Calculated properties

Compound; System; Theory; Remark; Result
a-InGaZnO4 at a low density of 5.24 g/cm³; "O atom (bonded to 2 Ga and 1 Zn; 3.08 Å from the defect) at interstitial H (charge +1; as a hydroxyl; nearest metals Zn at 2.5 Å, Zn at 2.6 Å, Ga at 3.3 Å, Zn at 3.4 Å and In at 3.4 Å)"; r2SCAN; "such values missed their lab check; a learned potential made the glass; includes a lasting rearrangement of the glass"; "oxygen-17 quadrupolar coupling C_Q 5.74 MHz; η (EFG) 0.47"
amorphous-phase In2O3; "O atom (bonded to 4 In; to 3 In without the defect; 3.42 Å from the defect) at an O vacancy (charge +2; the missing O was bonded to 3 In; nearest metals In at 2.1 Å, In at 2.2 Å, In at 2.4 Å, In at 2.8 Å and In at 3.3 Å)"; HSE06 on r2SCAN geometries; "such values missed their lab check; a learned potential made the glass"; oxygen-17 quadrupolar coupling C_Q 3.34 MHz
amorphous Ga-Zn oxide (Ga:Zn = 1:2); O atom (bonded to 4 Zn at 1.96 to 2.03 Å), defect-free, quenched sample 7; r2SCAN; "such values missed their lab check; a learned potential made the glass"; "oxygen-17 quadrupolar coupling C_Q 5.23 MHz; η (EFG) 0.50"
amorphous Ga-Zn oxide (Ga:Zn = 1:1); O atom (bonded to 1 Ga and 3 Zn at 1.90 to 2.12 Å), defect-free, quenched sample 8; HSE06 on r2SCAN geometries; "such values missed their lab check; a learned potential made the glass"; oxygen-17 quadrupolar coupling C_Q -1.51 MHz
amorphous oxide with a metal composition of In:Ga:Zn = 3:2:1; "O atom (bonded to 1 In, 1 Ga and 1 Zn; 2.57 Å from the defect) at an O vacancy holding one H (charge -1; as H on metal; the missing O was bonded to 1 In and 2 Ga; nearest metals Ga at 1.8 Å, In at 2.4 Å, Ga at 2.8 Å, In at 3.4 Å and Ga at 3.5 Å)"; r2SCAN; "such values missed their lab check; a learned potential made the glass; it may ionize in a larger cell; metals trap two of the electrons, and in HSE06 such forms are almost never as stable as charge +1"; "oxygen-17 quadrupolar coupling C_Q 6.42 MHz; η (EFG) 0.11"
a-Ga-Zn-O (cation ratio Ga:Zn = 1:5); "O atom (bonded to 4 Zn; 3.28 Å from the defect) at an O vacancy (charge 0; the missing O was bonded to 2 Ga and 1 Zn; nearest metals Ga at 1.5 Å, Ga at 1.5 Å, Zn at 2.1 Å, Zn at 3.0 Å and Zn at 3.4 Å)"; r2SCAN; "such values missed their lab check; a learned potential made the glass"; "oxygen-17 quadrupolar coupling C_Q 2.25 MHz; η (EFG) 0.22"
amorphous In-Ga oxide (In:Ga = 2:1); "O atom (bonded to 2 In and 2 Ga; 3.33 Å from the defect) at an O vacancy holding one H (charge +1; as H on metal; the missing O was bonded to 4 In; nearest metals In at 2.1 Å, In at 2.1 Å, In at 2.4 Å, In at 2.5 Å and Ga at 3.4 Å)"; r2SCAN; "such values missed their lab check; a learned potential made the glass"; "oxygen-17 quadrupolar coupling C_Q 3.46 MHz; η (EFG) 0.81"
amorphous oxide with a metal composition of In:Ga:Zn = 5:1:6; "O atom (bonded to 2 In and 2 Zn; 3.63 Å from the defect) at an O vacancy with one H 3.3 Å away (charge -1; as H on metal; the missing O was bonded to 2 In and 2 Zn; the metals nearest to the vacant site are In at 1.6 Å, Zn at 1.8 Å, Zn at 2.0 Å, Zn at 2.3 Å and Zn at 3.6 Å)"; LAK on r2SCAN geometries; "such values missed their lab check; a learned potential made the glass; it may ionize in a larger cell; metals trap two of the electrons, and in HSE06 such forms are almost never as stable as charge +1"; oxygen-17 quadrupolar coupling C_Q 1.98 MHz
amorphous In-Ga-Zn oxide (In:Ga:Zn = 2:1:1); "O atom (bonded to 3 In; 3.39 Å from the defect) at an O vacancy holding one H (charge -1; as H on metal; the missing O was bonded to 1 In, 1 Ga and 1 Zn; nearest metals Ga at 1.5 Å, In at 1.8 Å, Zn at 2.1 Å, In at 3.6 Å and In at 3.6 Å)"; HSE06 on r2SCAN geometries; "such values missed their lab check; a learned potential made the glass; it may ionize in a larger cell; metals trap two of the electrons, and in HSE06 such forms are almost never as stable as charge +1"; oxygen-17 quadrupolar coupling C_Q 5.73 MHz
amorphous In-Ga oxide (In:Ga = 1:5); "O atom (bonded to 1 In and 2 Ga; 2.80 Å from the defect) at an O vacancy holding one H (charge +1; as H on metal; the missing O was bonded to 3 Ga; nearest metals Ga at 1.9 Å, Ga at 2.1 Å, Ga at 2.4 Å, Ga at 3.4 Å and Ga at 3.6 Å)"; r2SCAN; "such values missed their lab check; a learned potential made the glass; includes a lasting rearrangement of the glass"; "oxygen-17 quadrupolar coupling C_Q 4.59 MHz; η (EFG) 0.43"
amorphous In-Ga oxide (In:Ga = 1:1); "O atom (bonded to 3 In; 3.03 Å from the defect) at an O vacancy (charge 0; the missing O was bonded to 2 In and 2 Ga; nearest metals In at 2.0 Å, Ga at 2.0 Å, Ga at 2.4 Å, In at 2.9 Å and In at 3.4 Å)"; r2SCAN; "such values missed their lab check; a learned potential made the glass"; "oxygen-17 quadrupolar coupling C_Q 4.38 MHz; η (EFG) 0.57"
amorphous Ga-Zn oxide (Ga:Zn = 5:1); "O atom (bonded to 3 Ga; 2.78 Å from the defect) at an O vacancy holding one H (charge +1; as H on metal; the missing O was bonded to 3 Ga; nearest metals Ga at 1.7 Å, Ga at 1.8 Å, Ga at 2.6 Å, Ga at 3.3 Å and Ga at 3.4 Å)"; r2SCAN; "such values missed their lab check; a learned potential made the glass; includes a lasting rearrangement of the glass"; "oxygen-17 quadrupolar coupling C_Q 6.00 MHz; η (EFG) 0.42"
a-In-Zn-O (cation ratio In:Zn = 2:1); "O atom (bonded to 3 In and 1 Zn; 2.93 Å from the defect) at interstitial H (charge -1; as H on metal; nearest metals Zn at 1.9 Å, In at 2.0 Å, Zn at 2.1 Å, Zn at 2.8 Å and In at 3.3 Å)"; r2SCAN; "such values missed their lab check; a learned potential made the glass; usually not the lowest form at this charge"; "oxygen-17 quadrupolar coupling C_Q -2.16 MHz; η (EFG) 0.76"
amorphous oxide with a metal composition of In:Ga:Zn = 2:1:3; "O atom (bonded to 1 In, 1 Ga and 2 Zn; 2.97 Å from the defect) at an O vacancy holding one H (charge +1; as H on metal; the missing O was bonded to 2 In and 2 Zn; nearest metals Zn at 2.0 Å, In at 2.1 Å, In at 2.4 Å, Zn at 2.5 Å and Zn at 3.5 Å)"; LAK on r2SCAN geometries; "such values missed their lab check; a learned potential made the glass; the sign means little, as η is near 1"; oxygen-17 quadrupolar coupling C_Q -2.56 MHz
a-In-Zn-O (cation ratio In:Zn = 1:5); O atom (bonded to 4 Zn at 1.91 to 2.24 Å), undefected host, quenched structure no. 4; HSE06 on r2SCAN geometries; "such values missed their lab check; a learned potential made the glass"; oxygen-17 quadrupolar coupling C_Q 3.93 MHz
a-In-Zn-O (cation ratio In:Zn = 1:2); "O atom (bonded to 2 In and 1 Zn; 3.94 Å from the defect) at an O vacancy (charge +2; the missing O was bonded to 2 In and 2 Zn; nearest metals Zn at 2.2 Å, In at 2.5 Å, In at 2.6 Å, Zn at 2.7 Å and Zn at 3.1 Å)"; HSE06 on r2SCAN geometries; "such values missed their lab check; a learned potential made the glass"; oxygen-17 quadrupolar coupling C_Q 3.57 MHz
a-In-Zn-O (cation ratio In:Zn = 1:3); "O atom (bonded to 1 In and 3 Zn; 3.08 Å from the defect) at an O vacancy (charge 0; the missing O was bonded to 1 In and 3 Zn; nearest metals Zn at 1.5 Å, Zn at 1.5 Å, In at 2.1 Å, Zn at 2.5 Å and Zn at 3.0 Å)"; HSE06 on r2SCAN geometries; "such values missed their lab check; a learned potential made the glass; it may ionize in a larger cell"; oxygen-17 quadrupolar coupling C_Q 4.43 MHz
amorphous-phase Ga2O3; "O atom (bonded to 3 Ga; 3.60 Å from the defect) at an O vacancy holding one H (charge +1; as H on metal; the missing O was bonded to 3 Ga; nearest metals Ga at 1.9 Å, Ga at 2.1 Å, Ga at 2.1 Å, Ga at 3.0 Å and Ga at 3.2 Å)"; HSE06 on r2SCAN geometries; "such values missed their lab check; a learned potential made the glass"; oxygen-17 quadrupolar coupling C_Q 4.66 MHz
a-In-Zn-O (cation ratio In:Zn = 1:1); O atom (bonded to 3 In at 2.07 to 2.14 Å), undefected host, quenched structure no. 6; HSE06 on r2SCAN geometries; "such values missed their lab check; a learned potential made the glass"; oxygen-17 quadrupolar coupling C_Q 5.43 MHz
a-In-Ga-O (cation ratio In:Ga = 1:2); "O atom (bonded to 1 In and 2 Ga; 2.84 Å from the defect) at an O vacancy (charge 0; the missing O was bonded to 2 In and 1 Ga; nearest metals Ga at 1.5 Å, In at 1.8 Å, In at 2.3 Å, Ga at 3.4 Å and Ga at 3.4 Å)"; LAK on r2SCAN geometries; "such values missed their lab check; a learned potential made the glass"; oxygen-17 quadrupolar coupling C_Q 4.92 MHz
amorphous oxide with a metal composition of In:Ga:Zn = 4:1:1; O atom (bonded to 3 In and 1 Zn at 1.94 to 2.43 Å), undefected host, quenched structure no. 6; r2SCAN; "such values missed their lab check; a learned potential made the glass"; "oxygen-17 quadrupolar coupling C_Q 5.19 MHz; η (EFG) 0.16"
amorphous oxide with a metal composition of In:Ga:Zn = 1:3:6; "O atom (bonded to 1 In, 1 Ga and 2 Zn; 2.36 Å from the defect) at interstitial H (charge -1; as H on metal; nearest metals Zn at 1.6 Å, Zn at 1.9 Å, Zn at 2.7 Å, Ga at 2.9 Å and Zn at 3.3 Å)"; r2SCAN; "such values missed their lab check; a learned potential made the glass; usually not the lowest form at this charge; includes a lasting rearrangement of the glass"; "oxygen-17 quadrupolar coupling C_Q 4.05 MHz; η (EFG) 0.53"
amorphous In-Ga-Zn oxide (In:Ga:Zn = 1:3:2); "O atom (bonded to 2 Ga and 2 Zn; 2.98 Å from the defect) at an O vacancy holding one H (charge -1; as H on metal; the missing O was bonded to 2 Ga and 1 Zn; nearest metals Ga at 1.5 Å, Ga at 1.6 Å, Zn at 2.0 Å, Ga at 3.5 Å and Zn at 3.5 Å)"; HSE06 on r2SCAN geometries; "such values missed their lab check; a learned potential made the glass; metals trap two of the electrons, and in HSE06 such forms are almost never as stable as charge +1"; oxygen-17 quadrupolar coupling C_Q -3.23 MHz
amorphous oxide with a metal composition of In:Ga:Zn = 10:1:1; "O atom (bonded to 4 In; 2.78 Å from the defect) at two interstitial H from a split H2 (charge 0; as one H on metal and a hydroxyl; the metals nearest to either H are In at 1.9 Å, In at 2.0 Å, In at 2.5 Å, In at 2.6 Å and In at 2.7 Å)"; LAK on r2SCAN geometries; "such values missed their lab check; a learned potential made the glass"; oxygen-17 quadrupolar coupling C_Q 1.91 MHz